Simulation summary

Formula	Symmetry	System	Method	Lowest static phonon frequency in the supercell at 1200 K (SCPH, r2SCAN-corrected potential) [cm⁻¹]	Static frequency of the softest cell-doubling mode at 1200 K (SCPH, r2SCAN-corrected potential) [cm⁻¹]	Lowest static optical phonon frequency at Γ (SCPH, r²SCAN-corrected potential, 1200 K) [cm⁻¹]	Anharmonicity score σ^A with quantum zero-point fluctuations at 1200 K from SCPH using an r2SCAN-corrected machine-learned potential	Volume at 1200 K from SCPH with an r2SCAN-corrected machine-learned potential [Å3/atom]	Vibrational free energy at 1200 K from SCPH with an r2SCAN-corrected potential [meV atom⁻¹]
C15 CaPt2	Fd-3m	temperature: 1200	self-consistent phonons (a learned potential corrected by r2SCAN, on DFT's structure as the potential relaxed it when warm)	41	46	70	0.37	19.35	-593.8